First-principles data

* Ru₂Al₃ (space group I4/mmm), carbon in an interstitial position: LAK + defect scattering theory (remark: not checked against measurements; may not be converged with the cell's size) orientationally averaged specific residual resistivity (dilute limit) 44.4 μΩ cm per at.%
* TiSi2 (space group Fddd), Ga on Ti's site, with a the shortest axis and c the longest: RPBE + defect scattering theory (remark: not checked against measurements) orientationally averaged specific residual resistivity (dilute limit) 33.1 μΩ cm per at.%
* W (space group Im3̄m), N substituting for W in an off-center position: r2SCAN + defect scattering theory (remark: spin-orbit coupling would change it) residual resistivity increase per at.% of defects, dilute limit 12.4 μΩ cm per at.%
* Rh (space group Fm3̄m), substitutional zinc impurity: LAK + defect scattering theory residual resistivity increase per at.% of defects, dilute limit 3.03 μΩ cm per at.%
* CoSi₂ (space group Fm3̄m), niobium in an interstitial position: r2SCAN + defect scattering theory (remark: not checked against measurements) residual resistivity increase per at.% of defects, dilute limit 9.44 μΩ cm per at.%
* Al3Nb (space group I4/mmm), interstitial Nb, having pushed one Al off its site, D022 structure: PBEsol + defect scattering theory (remark: not checked against measurements; only the initial slope, as a whole at.% may add far less; less reliable, as a host atom has left its site; may not be converged with the cell's size) orientationally averaged specific residual resistivity (dilute limit) 385 μΩ cm per at.%
* Al₃Li (space group Pm3̄m), chlorine in an interstitial position: RPBE + defect scattering theory (remark: not checked against measurements; a host atom left its site as it relaxed) residual resistivity increase per at.% of defects, dilute limit 10.5 μΩ cm per at.%
* Mo (space group Im3̄m), substitutional selenium impurity: r2SCAN + defect scattering theory residual resistivity increase per at.% of defects, dilute limit 8.12 μΩ cm per at.%
* Al3Zr (space group Pm-3m), interstitial N: PBEsol + defect scattering theory (remark: not checked against measurements) residual resistivity increase per at.% of defects, dilute limit 9.52 μΩ cm per at.%
* Ir (space group Fm-3m), Fe on Ir's site: r2SCAN + defect scattering theory (remark: spin-orbit coupling would change it; the functionals differ widely) residual resistivity increase per at.% of defects, dilute limit 3.09 μΩ cm per at.%